First-principles data

At the HSE06 hybrid DFT level, a P-on-O substitution (P_{O}) (3-fold site) in orthorhombic CuCaO2 (Cmcm, #63) (substituted fraction x = 1/16) shows a density of states N(E) averaged over approximately E_F ± 0.4 eV of 0.132 states/eV per atom.
According to HSE06 hybrid DFT, a neutral Ti monovacancy (V_{Ti}) (next to 8 Ru) in monoclinic Al3Ru8Ti5 (P2/m, #10) (simulation box of 32 atoms) has a density of states N(E) averaged over approximately E_F ± 0.4 eV of 0.440 states/eV per atom.
According to r2SCAN meta-GGA, a neutral Hf monovacancy (V_{Hf}) (next to 5 Co, 7 Cr and 4 Hf) in orthorhombic CoCrHf (Amm2, #38) (simulation box of 36 atoms) has a density of states N(E) averaged over approximately E_F ± 0.4 eV of 1.040 states/eV per atom.
At the BEEF-vdW level, a neutral Al monovacancy (V_{Al}) in tetragonal AlFe2Cr (P4/mmm, #123) (simulation box of 32 atoms) shows a density of states N(E) averaged over approximately E_F ± 0.4 eV of 1.094 states/eV per atom, an electron spin polarization in an energy window around E_F of 27.90 %, a net spin magnetisation per cell of 5.232 μ_B and a largest local magnetic moment (spin contribution) of 1.014 μ_B.
At the HSEsol level, tetragonal Mo2W2GeSi7 (P4mm, #99) shows a density of states N(E) averaged over approximately E_F ± 0.4 eV of 0.074 states/eV per atom.
According to r2SCAN+SOC, a neutral Y vacancy (14-fold site) in Y3NbRu4 (P4/mmm) (32-atom cell) has a density of states N(E) averaged over approximately E_F ± 0.4 eV of 0.638 states/eV per atom.
According to r2SCAN meta-GGA, an Au-on-Ag substitution (Au_{Ag}) (site 3 of 3) in tetragonal CuAg3 (P4/nmm, #129) (substituted fraction x = 1/24) has a density of states N(E) averaged over approximately E_F ± 0.4 eV of 0.280 states/eV per atom.
At the DFT (PBEsol) level, a neutral Cu monovacancy (V_{Cu}) in cubic CuIr7 (Fm-3m, #225) (simulation box of 32 atoms) shows a density of states N(E) averaged over approximately E_F ± 0.4 eV of 1.137 states/eV per atom.
At the HSE06 hybrid DFT level, triclinic Nb2TaV3C6 (P-1, #2) shows a density of states N(E) averaged over approximately E_F ± 0.4 eV of 0.336 states/eV per atom.
According to DFT (PBEsol), Sb substituting for Si in SrPt3Si2 (P6/mmm) (16.7% Sb) has a density of states N(E) averaged over approximately E_F ± 0.4 eV of 0.491 states/eV per atom.
According to BLYP, a neutral Ti-on-Ni antisite (Ti_{Ni}) in cubic AlNiRuTi (F-43m, #216) (simulation box of 32 atoms) has a density of states N(E) averaged over approximately E_F ± 0.4 eV of 0.667 states/eV per atom.
According to optB86b-vdW, a neutral Sc monovacancy (V_{Sc}) in tetragonal ScCaSb (I4/mmm, #139) (simulation box of 30 atoms) has a density of states N(E) averaged over approximately E_F ± 0.4 eV of 0.904 states/eV per atom.
At the r2SCAN+rVV10 level, Ni substituting for Ir in SrCaIr2Si2 (P4mm) (1 in 8) shows a density of states N(E) averaged over approximately E_F ± 0.4 eV of 0.457 states/eV per atom.
According to HSEsol, a Ta-on-Zr substitution (Ta_{Zr}) (8-fold site) in hexagonal Sn3GaZr5 (P63/mcm, #193) (substituted fraction x = 1/20) has a density of states N(E) averaged over approximately E_F ± 0.4 eV of 0.462 states/eV per atom.
At the vdW-DF3-opt1 level, a Ta-on-vanadium substitution (Ta_{V}) (next to 6 Al and 6 V) in tetragonal Al4V5 (I4/mmm, #139) (substituted fraction x = 1/15) shows a density of states N(E) averaged over approximately E_F ± 0.4 eV of 0.698 states/eV per atom.
At the r2SCAN meta-GGA level, orthorhombic In4RhCa (Pmma, #51) shows a density of states N(E) averaged over approximately E_F ± 0.4 eV of 0.256 states/eV per atom.
When FePd3 (Pm-3m) is measured, the ordered moment is 3.1 μB (ordered, for Fe). At the r2SCAN meta-GGA level, L12 FePd3 (Pm-3m) shows a density of states N(E) averaged over approximately E_F ± 0.4 eV of 0.748 states/eV per atom, an electron spin polarization in an energy window around E_F of -45.63 % and a largest local magnetic moment (spin contribution) of 3.481 μ_B.
At the DFT (PBEsol) level, a Pd-on-In substitution (Pd_{In}) in φ-In2Ag (I4/mcm, #140) (substituted fraction x = 1/16) shows a density of states N(E) averaged over approximately E_F ± 0.4 eV of 0.381 states/eV per atom.
At the HSE06 hybrid DFT level, an Ag-on-Cu substitution (Ag_{Cu}) (site 1 of 3) in rhombohedral Cu4Ca3 (R-3, #148) (substituted fraction x = 1/16) shows a density of states N(E) averaged over approximately E_F ± 0.4 eV of 0.381 states/eV per atom.
According to HSE06+D3(BJ), a P-on-Se substitution (P_{Se}) (3-fold site) in rhombohedral In3Se4 (R-3m, #166) (substituted fraction x = 1/16) has a density of states N(E) averaged over approximately E_F ± 0.4 eV of 0.112 states/eV per atom.
According to rSCAN, a neutral Ag monovacancy (V_{Ag}) in cubic Ag3ZrS4 (P-43m, #215) (simulation box of 32 atoms) has a density of states N(E) averaged over approximately E_F ± 0.4 eV of 0.686 states/eV per atom.
According to MS-PBEl, ScPt6In (P4/mmm) has a density of states N(E) averaged over approximately E_F ± 0.4 eV of 0.579 states/eV per atom.
At the r2SCAN meta-GGA level, a Zn-on-Ga substitution (Zn_{Ga}) in tetragonal GaIr6Ru (P4/mmm, #123) (substituted fraction x = 1/4) shows a density of states N(E) averaged over approximately E_F ± 0.4 eV of 0.674 states/eV per atom.
According to DFT (PBEsol), trigonal Bi2Sn6Pd (P31m, #157) has a density of states N(E) averaged over approximately E_F ± 0.4 eV of 0.457 states/eV per atom.
According to HSE06 hybrid DFT, a Mo-on-Ti substitution (Mo_{Ti}) in L12 Ir3Ti (Pm-3m, #221) (substituted fraction x = 1/8) has a density of states N(E) averaged over approximately E_F ± 0.4 eV of 0.444 states/eV per atom.
At the HISS level, a neutral W monovacancy (V_{W}) (8-fold site) in monoclinic MoW2TaAs6 (Cm, #8) (simulation box of 30 atoms) shows a density of states N(E) averaged over approximately E_F ± 0.4 eV of 0.296 states/eV per atom.
According to HISS, a neutral Mg monovacancy (V_{Mg}) (next to 10 Mg and 2 Sn) in hexagonal SnNiMg14 (P-6m2, #187) (simulation box of 32 atoms) has a density of states N(E) averaged over approximately E_F ± 0.4 eV of 0.310 states/eV per atom.
According to r2SCAN meta-GGA, cubic PdRuAs (F-43m, #216) has a density of states N(E) averaged over approximately E_F ± 0.4 eV of 0.521 states/eV per atom, an arithmetic mean of the Voigt and Reuss shear moduli of 69.31 GPa, a VRH Young's modulus of 185.6 GPa, a C11 of 327.8 GPa, a C12 of 123.8 GPa and a C44 of 53.28 GPa.
At the r2SCAN+rVV10 level, an O-on-F substitution (O_{F}) in orthorhombic Pb3Sr5F (Fmmm, #69) (substituted fraction x = 1/4) shows a density of states N(E) averaged over approximately E_F ± 0.4 eV of 0.584 states/eV per atom.
According to DFT-LDA, trigonal TiNb3C2Ge2 (P3m1, #156) has a density of states N(E) averaged over approximately E_F ± 0.4 eV of 0.472 states/eV per atom.
At the r2SCAN+rVV10 level, a neutral Ga monovacancy (V_{Ga}) (5-fold site) in tetragonal Ga3NiSr (I4mm, #107) (simulation box of 25 atoms) shows a density of states N(E) averaged over approximately E_F ± 0.4 eV of 0.499 states/eV per atom.
At the OFR2 level, hexagonal MoN (molybdenum mononitride) (P63/mmc, #194) (remark: doubtful: the average over energy may be far from the value at the Fermi level itself, and can even change the other way) shows a density of states N(E) averaged over approximately E_F ± 0.4 eV of 0.408 states/eV per atom.